| formula | space group | system | method | charge-state transition level (-/+) referenced to the VBM [eV] | charge-state transition level (-/+) under the CBM [eV] |
|---|---|---|---|---|---|
| Sb2F7 | P21/m | H_{i} center | HSE06 | 3.15 | 2.20 |